At the DD-PBE0 on HSE06 geometries level, Be on B's site in h-BN [P63/mmc] (at the measured lattice, charge 0, spin 1/2, about C2v symmetry, nucleus: B with 3 N at 1.41 to 1.47 Å, 3.95 Å from the atom with the most spin, mean of 2 alike) shows an isotropic ¹¹B hyperfine coupling constant of -4.10 MHz, a dipolar hyperfine coupling T of ¹¹B (A∥ = a_iso + 2T) of -0.75 MHz, a ¹¹B quadrupolar coupling constant C_Q of 3.72 MHz and a site spin magnetisation (Voronoi-cell integration) of -0.006 electrons.